Computed values

Task: estimate the HSE06 hybrid DFT result for tetragonal Mg2Zr2Au2AgZn [P-4m2].
Answer: atomic volume 18.5 Å³ per atom

Task: estimate the SevenNet-0 (machine-learned potential) result for rhombohedral Fe2Ni2In [R-3m].
Answer: lowest ω_opt(Γ) (< 0 if imaginary) 119.0 cm⁻¹

Q: What does HISS give for tetragonal CaGeN [P4/nmm] (uniaxial strain ∥ [001]: +3%)?
A: The calculated VBM–CBM gap is 0.00 eV.

Q: What does r2SCAN meta-GGA give for tetragonal AgGa3As2S2 [P-4m2] (constrained to the AgGa3As2Se2 lattice) (remark: without LO-TO splitting)?
A: The highest-frequency Γ mode without LO–TO splitting is 312 cm⁻¹.

Task: estimate the HSE06 hybrid DFT result for cubic Ti2RuCu [Fm-3m].
Answer: E_f -0.44 eV atom⁻¹

Q: What does optPBE-vdW give for LaLu2Cu [P4mm]?
A: The near-Fermi-level density of states (DOS, window half-width ≈ 0.4 eV) is 1.319 states/eV per atom.

Task: estimate the r2SCAN meta-GGA result for tetragonal Hf2ZnCu [P4/mmm].
Answer: bulk resistivity × MFP, basal plane 9.584 10⁻¹⁶ Ω m² and out-of-plane (c-axis) ρλ product 13.87 10⁻¹⁶ Ω m²

Task: estimate the MVS result for monoclinic CsHBrI [Pm].
Answer: calculated minimum direct band gap 5.316 eV

Task: estimate the PET-MAD-S 1.6 (machine-learned potential) result for rutile MgF2 [P42/mnm] (+4.5% shear strain between [001] and [110]).
Answer: elastic strain energy 4.040 meV/atom and τ 2.635 GPa

Task: estimate the r2SCAN meta-GGA result for Ca2VAsO7 [Cm].
Answer: atomic volume 14.6 Å³ per atom

Q: What does MACE-MPA-0 (machine-learned potential) give for Na2TlInBr4 [P2/m] (+3% uniaxial strain along [100])?
A: The atomic volume is 33.5 Å³ per atom.

Task: estimate the DFT (PBEsol) result for hexagonal ordered Hf0.5Ti0.5Ni3 [P-6m2].
Answer: G_Hill 91.09 GPa, polycrystalline Young's modulus (Hill) 238.5 GPa, C11 345.4 GPa, C12 146.6 GPa, C13 127.2 GPa and C33 382.1 GPa